[B2GP-PLYP-D3(BJ)//ωB97X-D3(BJ)] EI fragmentation CHF2CF2CH2F + e⁻ → [CHF2]⁺ + CH2FCF2 + 2e⁻ (gas phase), parent molecule: 1,1,2,2,3-pentafluoropropane (remark: this method's mean absolute error is over its lab check's limit): thermodynamic threshold (T = 0 K) = 12.54 eV
[r²SCAN-D4//ωB97X-D3(BJ)] dissociative electron attachment to gas-phase AlHBr yielding AlBr⁻ + H (remark: not checked against measurements): thermodynamic threshold (T = 0 K) = 1.31 eV
[B2GP-PLYP-D3(BJ)//ωB97X-D3(BJ)] gas-phase ion-pair formation e⁻ + SiMe2(SH) → SiMe2⁺ + SH⁻ + e⁻ (remark: not checked against measurements): thermodynamic threshold (T = 0 K) = 8.35 eV
[B2GP-PLYP-D3(BJ)//ωB97X-D3(BJ)] the gas-phase dissociative ionization e⁻ + Au(OH) → Au⁺ + OH + 2 e⁻ (remark: not checked against measurements): thermodynamic threshold (T = 0 K) = 11.54 eV
[PBE0-D3(BJ)//ωB97X-D3(BJ)] gas-phase dissociative ionization e⁻ + Zr(allyl)Cl3 → ZrCl3 + allyl⁺ + 2 e⁻ (remark: not checked against measurements): thermodynamic threshold (T = 0 K) = 10.87 eV
[ωB97M-V//ωB97X-D3(BJ)] the gas-phase dissociative electron attachment e⁻ + B(OEt) → B⁻ + OEt (remark: not checked against measurements; a structure keeps a stray imaginary mode): thermodynamic threshold (T = 0 K) = 5.96 eV
[r²SCAN-D4//ωB97X-D3(BJ)] dissociative electron attachment to gas-phase TeOCl yielding TeCl⁻ + O (remark: not checked against measurements): thermodynamic threshold (T = 0 K) = 1.62 eV
[ωB97M-V//ωB97X-D3(BJ)] the gas-phase dissociative electron attachment e⁻ + TiOF2 → TiF2 + O⁻ (remark: not checked against measurements; unsure, as CCSD(T) disagrees): thermodynamic threshold (T = 0 K) = 5.03 eV
[r²SCAN-D4//ωB97X-D3(BJ)] dissociative electron attachment to gas-phase MoF4Cl yielding MoF4⁻ + Cl (remark: not checked against measurements): thermodynamic threshold (T = 0 K) = 0.78 eV
[B2GP-PLYP-D3(BJ)//ωB97X-D3(BJ)] the gas-phase dissociative ionization e⁻ + IrMe(CO) → Ir(CO)⁺ + CH3 + 2 e⁻ (remark: not checked against measurements; includes a large, rough spin-orbit shift): thermodynamic threshold (T = 0 K) = 11.18 eV
[CCSD(T)//ωB97X-D3(BJ)] gas-phase dissociative ionization e⁻ + n-Si4H10 → SiH3SiHSiH2SiH3 + H⁺ + 2 e⁻, parent molecule: tetrasilane (remark: not checked against measurements): thermodynamic threshold (T = 0 K) = 17.25 eV
[B2GP-PLYP-D3(BJ)//ωB97X-D3(BJ)] polar dissociation of an isolated YHCl2 molecule to YCl2⁺ and H⁻ by electron impact (remark: not checked against measurements): thermodynamic threshold (T = 0 K) = 8.97 eV
[ωB97M-V//ωB97X-D3(BJ)] gas-phase ion-pair formation e⁻ + RhCp(PMe3) → Rh(PMe3)⁺ + Cp⁻ + e⁻ (remark: not checked against measurements; a ground state's spin is unsure): thermodynamic threshold (T = 0 K) = 7.21 eV
[CCSD(T)//ωB97X-D3(BJ)] gas-phase ion-pair formation e⁻ + ZnMeBr → ZnBr⁻ + CH3⁺ + e⁻ (remark: not checked against measurements): thermodynamic threshold (T = 0 K) = 10.81 eV
[B2GP-PLYP-D3(BJ)//ωB97X-D3(BJ)] the gas-phase dissociative electron attachment e⁻ + SiF2(NHMe) → SiF(NHMe) + F⁻ (remark: not checked against measurements): thermodynamic threshold (T = 0 K) = 1.14 eV
[B2GP-PLYP-D3(BJ)//ωB97X-D3(BJ)] appearance of F⁺ from gaseous AlF2I under electron impact (co-products: AlFI + 2 e⁻) (remark: not checked against measurements): thermodynamic threshold (T = 0 K) = 23.86 eV